Computed values

Calculations on a N$_\text{O}$ center in A-type La$_{2}$O$_{3}$ (net spin 1 μB at charge +6 and 0 μB at charge +5, in a metastable form at charge +5) with hybrid DFT (HSE06) (remark: it has rearranged away from the named sites; one charge is never the lowest (negative U); an unsure charge correction; such energies were too low in their lab check) yield a vertical emission energy for recombination of a conduction band electron with the defect in charge state +6 of 2.85 eV.
With hybrid DFT (HSE06), we obtain for Ca on Ga's site next to interstitial H in beta-Ga2O3 (C2/m) (on the Ga site with 6 O neighbours at a mean 2.00 Å, net spin 1 μB at charge +1 and 0 μB at charge 0) (remark: such energies were too low in their lab check) a vertical emission energy for recombination of a conduction band electron with the defect in charge state +1 of 2.41 eV.
With HISS, we obtain for a Ni$_\text{B}$ center in c-BN (net spin 2 μB at charge +1 and 3 μB at charge 0) (remark: such values missed their lab check) a vertical emission energy for recombination of a conduction band electron with the defect in charge state +1 of 5.99 eV and a vertical optical ionization energy, hole to the valence band, initial charge state +1 of 0.66 eV.
With DD-r2SCAN, we obtain for Sn$_\text{C}$-V$_\text{C}$ in C (Fd$\bar{3}$m) (net spin 1 μB at charge -1 and 0 μB at charge -2) (remark: such values missed their lab check) a vertical emission energy for recombination of a conduction band electron with the defect in charge state -1 of 2.35 eV, a vertical photoionization energy for electron emission from charge state -2 of 2.43 eV, an E$_{em}$^vert (h⁺ capture, initial q = -2) of 3.15 eV and a vertical optical ionization energy, hole to the valence band, initial charge state -1 of 3.24 eV.
With DFT (r2SCAN), we obtain for a N$_\text{O}$ center in monoclinic ZrO$_{2}$ (P2$_{1}$/c) (on the O site with 3 Zr neighbours at a mean 2.09 Å, net spin 1 μB at charge +2 and 0 μB at charge +1, in a metastable form at charge +2) (remark: one charge is never the lowest (negative U); such energies were too low in their lab check) a vertical emission energy for recombination of a conduction band electron with the defect in charge state +2 of 1.98 eV.
With DD-r2SCAN, we obtain for Ti on Ga's site in zinc-blende GaP (F-43m) (net spin 1 μB at charge 0 and 2 μB at charge -1) (remark: such values missed their lab check) a vertical emission energy for recombination of a conduction band electron with the defect in charge state 0 of 0.74 eV, a vertical photoionization energy for electron emission from charge state -1 of 0.93 eV, an E$_{em}$^vert (h⁺ capture, initial q = -1) of 1.42 eV and a vertical optical ionization energy, hole to the valence band, initial charge state 0 of 1.62 eV.
Calculations on a vacancy of Si next to interstitial H in β-Si3N4 (P63/m) (net spin 0 μB at charge +1 and 1 μB at charge 0, in a metastable form at charge 0) with hybrid DFT (HSE06) (remark: the same atoms are lower as another defect; such energies were too low in their lab check) yield a vertical emission energy for recombination of a conduction band electron with the defect in charge state +1 of 2.81 eV, a vertical photoionization energy for electron emission from charge state 0 of 5.52 eV, an E$_{em}$^vert (h⁺ capture, initial q = 0) of 0.25 eV and a vertical optical ionization energy, hole to the valence band, initial charge state +1 of 2.96 eV.
With HISS, we obtain for Sc on Si's site next to interstitial H in 4H-SiC (P63mc) (on the quasi-cubic site of Si, net spin 1 μB at charge -1 and 0 μB at charge -2, in a metastable form at charge -1) (remark: one charge is never the lowest (negative U); such values missed their lab check) a vertical emission energy for recombination of a conduction band electron with the defect in charge state -1 of 1.00 eV, a vertical photoionization energy for electron emission from charge state -2 of 2.71 eV, an E$_{em}$^vert (h⁺ capture, initial q = -2) of 0.97 eV and a vertical optical ionization energy, hole to the valence band, initial charge state -1 of 2.68 eV.
Calculations on a N$_\text{O}$ center in θ-Al$_{2}$O$_{3}$ (C2/m) (on the O site with 4 Al neighbours at a mean 1.93 Å, net spin 1 μB at charge 0 and 0 μB at charge -1, in a metastable form at charge 0) with HISS (remark: such values missed their lab check) yield a vertical emission energy for recombination of a conduction band electron with the defect in charge state 0 of 3.33 eV, a vertical photoionization energy for electron emission from charge state -1 of 6.89 eV, an E$_{em}$^vert (h⁺ capture, initial q = -1) of 0.95 eV and a vertical optical ionization energy, hole to the valence band, initial charge state 0 of 4.51 eV.
With HISS, we obtain for As on Si's site next to interstitial Cl in diamond cubic Si (Fd-3m) (net spin 1 μB at charge +1 and 0 μB at charge 0, in a metastable form at charge +1) (remark: it has rearranged away from the named sites; one charge is never the lowest (negative U); such values missed their lab check) a vertical emission energy for recombination of a conduction band electron with the defect in charge state +1 of 0.69 eV, a vertical photoionization energy for electron emission from charge state 0 of 1.36 eV, an E$_{em}$^vert (h⁺ capture, initial q = 0) of 0.06 eV and a vertical optical ionization energy, hole to the valence band, initial charge state +1 of 0.73 eV.
With DFT (r2SCAN), we obtain for interstitial O in HfO2 (Pca21) (net spin 0 μB at charge +2 and 1 μB at charge +1, in a metastable form at charge +2) (remark: one charge is never the lowest (negative U); one charge would lose its carrier to a band; such energies were too low in their lab check) a vertical emission energy for recombination of a conduction band electron with the defect in charge state +2 of 1.93 eV and a vertical optical ionization energy, hole to the valence band, initial charge state +2 of 3.01 eV.
Calculations on a Co$_\text{Y}$ center in cubic Y$_{2}$O$_{3}$ (on the Y site with 6 O neighbours at a mean 2.28 Å, net spin 5 μB at charge +3 and 6 μB at charge +2) with DD-r2SCAN (remark: the same atoms are lower as another defect; may be a broken-symmetry spin state; the spin is unsure; a lower electronic state was found; such values missed their lab check) yield a vertical emission energy for recombination of a conduction band electron with the defect in charge state +3 of 4.39 eV.
With hybrid DFT (HSE06), we obtain for N on O's site in anatase TiO2 (I41/amd) (net spin 2 μB at charge +3 and 1 μB at charge +2, in a metastable form at charge +2) (remark: one charge is never the lowest (negative U); the host also self-traps holes; such energies were too low in their lab check) an E$_{em}$^vert (h⁺ capture, initial q = +2) of 0.72 eV and a vertical optical ionization energy, hole to the valence band, initial charge state +3 of 3.49 eV.
Calculations on Hf$_\text{Al}$-V$_\text{N}$ in wurtzite AlN (P6$_{3}$mc) (net spin 0 μB at charge +2 and 1 μB at charge +1) with DD-r2SCAN (remark: the pair isn't bound at some charges; such values missed their lab check) yield a vertical emission energy for recombination of a conduction band electron with the defect in charge state +2 of 2.59 eV, a vertical photoionization energy for electron emission from charge state +1 of 4.11 eV, an E$_{em}$^vert (h⁺ capture, initial q = +1) of 2.54 eV and a vertical optical ionization energy, hole to the valence band, initial charge state +2 of 4.06 eV.
With hybrid DFT (HSE06), we obtain for Al on Si's site next to Zr on Si's site in α-quartz SiO2 (P3221) (net spin 2 μB at charge +1 and 1 μB at charge 0, in a metastable form at charge 0) (remark: it has rearranged away from the named sites; the same atoms are lower as another defect; such energies were too low in their lab check) a vertical emission energy for recombination of a conduction band electron with the defect in charge state +1 of 4.71 eV and a vertical optical ionization energy, hole to the valence band, initial charge state +1 of 3.11 eV.
With DD-r2SCAN, we obtain for interstitial H in wurtzite BeO (P63mc) (net spin 0 μB at charge +1 and 1 μB at charge 0, in a metastable form at charge +1) (remark: one charge is never the lowest (negative U); such values missed their lab check) a vertical emission energy for recombination of a conduction band electron with the defect in charge state +1 of 0.45 eV, a vertical photoionization energy for electron emission from charge state 0 of 9.12 eV, an E$_{em}$^vert (h⁺ capture, initial q = 0) of 2.59 eV and a vertical optical ionization energy, hole to the valence band, initial charge state +1 of 11.26 eV.